crystal  functional  remark  thermochemical onset at 0 K [eV]
gas-phase dissociative electron attachment e⁻ + AlMeBr2 → AlBr2⁻ + CH3  PBE0-D3(BJ)//ωB97X-D3(BJ)  not checked against measurements  0.98
gas-phase dissociative electron attachment e⁻ + Se(OH)(OMe) → Se(OMe) + OH⁻  r²SCAN-D4//ωB97X-D3(BJ)  not checked against measurements  1.17
dissociative electron attachment to gas-phase TiF(NH2) producing TiF⁻ and NH2  CCSD(T)//ωB97X-D3(BJ)  not checked against measurements  3.11
the gas-phase ion-pair formation e⁻ + MoO2H → MoO2⁺ + H⁻ + e⁻  CCSD(T)//ωB97X-D3(BJ)  not checked against measurements; some of this molecule's thresholds have a large triples correction  10.80
electron-impact ion-pair formation from gas-phase WOS giving WS⁺ and O⁻  ωB97M-V//ωB97X-D3(BJ)  not checked against measurements; a ground state's spin is unsure; spin-contaminated  13.01
gas-phase dissociative electron attachment e⁻ + GeMe2(NMe2) → GeMe(NMe2)⁻ + CH3  r²SCAN-D4//ωB97X-D3(BJ)  not checked against measurements  1.23
gas-phase dissociative ionization e⁻ + Mo(O)EtCl → MoEtCl⁺ + O + 2 e⁻  B2GP-PLYP-D3(BJ)//ωB97X-D3(BJ)  not checked against measurements; a ground state's spin is unsure  14.23
process HfCl(OH)3(g) + e⁻ → Hf(OH)3(g) + Cl⁺(g) + 2e⁻  CCSD(T)//ωB97X-D3(BJ)  not checked against measurements  18.24
the gas-phase dissociative electron attachment e⁻ + ZnH(OH) → Zn(OH)⁻ + H  ωB97M-V//ωB97X-D3(BJ)  not checked against measurements  1.93
gas-phase dissociative electron attachment e⁻ + MoO2(OMe) → MoO(OMe)⁻ + O  CCSD(T)//ωB97X-D3(BJ)  not checked against measurements; some of this molecule's thresholds have a large triples correction  5.38
electron-impact dissociative attachment of ReCl4 gas forming ReCl3 and Cl⁻  r²SCAN-D4//ωB97X-D3(BJ)  not checked against measurements  -0.11
the gas-phase dissociative ionization e⁻ + SiMe2(tBu) → SiMe2 + tBu⁺ + 2 e⁻  PBE0-D3(BJ)//ωB97X-D3(BJ)  not checked against measurements  9.07
gas-phase electron-impact dissociative ionization e + ZnCl(O2CH) → ZnCl⁺ + O2CH + 2e  ωB97M-V//ωB97X-D3(BJ)  not checked against measurements  13.33
the gas-phase dissociative ionization e⁻ + SiHClI → SiHCl + I⁺ + 2 e⁻  r²SCAN-D4//ωB97X-D3(BJ)  not checked against measurements  12.63
gas-phase ion-pair formation e⁻ + MoCp(allyl)(CO)2 → MoCp(allyl)(CO)⁻ + CO⁺ + e⁻  B2GP-PLYP-D3(BJ)//ωB97X-D3(BJ)  not checked against measurements  14.96
electron-impact dissociative attachment of ScBr3 gas forming ScBr2 and Br⁻  PBE0-D3(BJ)//ωB97X-D3(BJ)  not checked against measurements  1.21